crystal; symmetry; case; functional; remark; result
Mn2Co3PtNi2; Pmm2, no. 25; -; OFR2; doubtful: it includes the strain energy of another functional's geometry; formation energy -0.05 eV/atom
La2Mn2O5; Pbam; +4.5% shear strain between [001] and [010]; vdW-DF2; -; largest spin moment on one atom 3.355 μB
Ti5MoRu4; P4/mmm, no. 123; +1.5% shear strain between [001] and [110]; BEEF-vdW; -; density of states within about 0.2 eV of the Fermi level 0.570 states/eV per atom
C18H12N2Te2; C2, no. 5; -; r²SCAN+D3(BJ); -; mean electron effective mass 1.11 m_e
Mn3Fe2Pd2; R3m, no. 160; on the lattice of Mn3Fe2Co2; r²SCAN; -; density of states within about 0.2 eV of the Fermi level 1.279 states/eV per atom
Mg6SnAl; P4/mmm; +0.5% biaxial strain in the (100) plane; HSE; -; density of states within about 0.2 eV of the Fermi level 0.347 states/eV per atom
InCr4NiSe8; F-43m, no. 216; +2.25% uniaxial strain along [001], other dimensions held; BEEF-vdW; -; net magnetic moment 0.92 μB/atom
Hf2SnO; Fdd2, no. 43; at 8 GPa; r²SCAN; -; "lattice constant a 5.600 Å; lattice constant b 9.444 Å; lattice constant c 10.44 Å; density 11.83 g/cm³; mean distance to the nearest neighbour 2.303 Å; shortest distance from Sn to its first shell of neighbours 3.024 Å"
GaAl3BN5; Cm, no. 8; -; WC; -; theoretical smallest direct gap 3.469 eV
W2RuNi; P4/mmm, no. 123; -; GGA-PBEsol; -; volume 13.8 Å³/atom
Ta2Ag; Fmmm; -; GGA-PBEsol; -; bulk modulus 178 GPa
In4PAsBiSb; Pm, no. 6; -; vdW-DF3-opt2; doubtful: it includes the strain energy of another functional's geometry; formation energy -0.05 eV/atom
LaLu2TaO7; Cmcm, no. 63; -; GGA-PBEsol; doubtful; mean electron effective mass 1.09 m_e
Cs2PdS2; Cmc2_1, no. 36; -; GGA-PBEsol; -; hole mass (harmonic mean over directions) 1.274 m_e
RbGaHf2O6; P4/mmm; -; GGA-PBEsol; -; volume 14.3 Å³/atom
SnSi2; I4/mmm; -; r²SCAN; -; formation energy 0.56 eV/atom
Sc2InS; R-3m; +3% uniaxial strain along [1-100]; r²SCAN+D3(BJ)-ATM; -; "density of states within about 0.2 eV of the Fermi level 0.481 states/eV per atom; mean Fermi velocity 4.016 10⁵ m/s; energy relative to the unstrained cell 5.463 meV/atom; uniaxial stress, positive in tension 2.799 GPa"
Ti5Fe3; Cmmm, no. 65; -; DFT-LDA; -; volume 12.8 Å³/atom
Ti3ZrC4; Cmmm, no. 65; -; GGA-PBEsol; -; formation energy -0.86 eV/atom
lanthanum tantalate; Cmc2_1, no. 36; +0.75% shear strain between [001] and [100]; GGA-PBEsol; doubtful; hole mass (harmonic mean over directions) 2.327 m_e
CuPd2In2; P-3m1, no. 164; -; GGA-PBEsol; -; formation energy -0.33 eV/atom
ZrAgGe; I4/mmm; -; PET-OMat-S (machine-learned potential); -; "elastic constant C44 44.40 GPa; Poisson's ratio (Hill average) 0.281; longitudinal speed of sound in a polycrystal 4.760 km/s; transverse speed of sound in a polycrystal 2.627 km/s; elastic Debye temperature 328.1 K"
lutetium fluoride; P6_3/mmc, no. 194; -; PBEsol+SOC; -; theoretical band gap 7.23 eV
NbPt2Ni; I4/mmm, no. 139; -; HSE; -; lowest optical phonon at the zone centre (negative if imaginary) 119.8 cm⁻¹